{"formula": "Hf3SnO8", "sg": "Pm-3m", "xc": "PBE+U", "average volume per atom [A^3/atom]": 11.0}
{"formula": "VNbO4", "sg": "Cmmm", "case": "[100] axis strained uniaxially by -3.6%", "xc": "DFT (PBEsol)", "maximum first-shell V–neighbour separation r_max [angstrom]": 1.982, "average Poisson strain [%]": 0.955}
{"formula": "VSnS4", "sg": "P3m1", "case": "FM", "xc": "DFT-LDA", "E_form [eV/atom]": -0.67}
{"formula": "PtPd4", "sg": "R-3m", "case": "+2% uniaxial strain along [0001]", "xc": "DFT (PBEsol)", "density of states within about 0.2 eV of the Fermi energy [states/eV per atom]": 1.988, "strain energy Es [meV atom⁻¹]": 3.627, "uniaxial stress (tension positive) [GPa]": 4.074}
{"formula": "Ge5Si7", "sg": "Pmm2", "xc": "GFN1-xTB (tight binding)", "remark": "without LO-TO splitting", "highest phonon wavenumber at q = 0 (without LO–TO splitting) [1/cm]": 432}
{"formula": "Zn2Ge3Pb3O8", "sg": "P4mm", "case": "in the unit cell of Zn2Ge3Sn3O8", "xc": "rev-vdW-DF2", "average distance from each atom to its closest neighbor [angstrom]": 2.107, "average of the 4 shortest interatomic distances from the Pb site [angstrom]": 2.303}
{"formula": "RbBiO3", "sg": "Pm-3m", "xc": "PET-OMAD-S (machine-learned potential)", "lowest zone-center optical phonon frequency (negative if imaginary) [1/cm]": 103.3}
{"formula": "Sr2MnTeO6", "sg": "I4/m", "xc": "DFT (PBEsol)", "magnetic moment [μB per atom]": 0.50}
{"formula": "ScInN2", "sg": "C2/m", "case": "+2% biaxial strain in the (001) plane", "xc": "DFT (PBEsol)", "calculated VBM–CBM gap [eV]": 1.73}
{"formula": "orthorhombic zinc germanium nitride", "sg": "Pna21", "case": "+1.5% biaxial strain parallel to (001)", "xc": "DFT (PBEsol)", "CBM effective mass [mₑ]": 0.17}
{"formula": "Rb2Sn2O3", "sg": "R-3m", "case": "+0.5% biaxial strain parallel to (0001)", "xc": "DFT (PBE)", "strain energy Es [meV atom⁻¹]": 0.241, "⟨σ∥⟩ (tension positive) [GPa]": 0.452}
{"formula": "MoRu", "sg": "P4/mmm", "case": "in the unit cell of NbRu", "measured": "unstrained Mo0.5Ru0.5 (alloy): band gap 0 eV (a metal, no gap)", "xc": "DFT (PBE)", "calculated VBM–CBM gap [eV]": 0.00}
{"formula": "AlGaAsP", "sg": "Pmm2", "case": "+1.2% biaxial strain parallel to (010)", "xc": "DFT (PBE)", "average volume per atom [A^3/atom]": 22.6}
{"formula": "Ba2NbSnO6", "sg": "P4/mmm", "case": "+0.8% biaxial strain in the (110) plane", "xc": "PET-OMat-S (machine-learned potential)", "strain energy Es [meV atom⁻¹]": 1.238, "⟨σ∥⟩ (tension positive) [GPa]": 1.659}
{"formula": "PbSnS2", "sg": "R-3m", "xc": "r2SCAN+SOC", "average volume per atom [A^3/atom]": 25.4}
{"formula": "HfNbCrN3", "sg": "P3m1", "xc": "DFT (PBEsol)", "average volume per atom [A^3/atom]": 10.1}